First-principles data

* gaseous Ru(CO)2(NH3)⁺, doublet, cation of: amminedicarbonylruthenium: ωB97X-D3(BJ) zero-point energy 1.537 eV